DFT results

A Ga atom (bonded to 3 C, and to N of the surface) of intact adsorbed GaMe3 on NH₂/H-terminated AlN(101̄0) (one NH₂ on each top-layer Al, one H on each top-layer N) (coverage 1.08 × 10¹⁴ cm⁻²) was studied in r2SCAN+rVV10, where its d_min(Ga–C) equals 1.98 Å, its d_max(Ga–C) equals 2.00 Å, its Ga–N bond length to the surface equals 2.14 Å and its Δz above the uppermost heavy atom of the adsorbate-free surface equals 1.9 Å.
Within r2SCAN+rVV10, a Ga atom (bonded to 3 C, and to N of the surface) of intact adsorbed GaMe3 on β-Si₃N₄(101̄0) (4.5 NH₂/nm², 4.5 NH/nm²) (coverage 0.76 × 10¹⁴ cm⁻²) is found to have a d_min(Ga–C) of 1.99 Å, a d_max(Ga–C) of 2.01 Å, a Ga–N bond length to the surface of 2.13 Å and a Δz above the uppermost heavy atom of the adsorbate-free surface of 1.4 Å.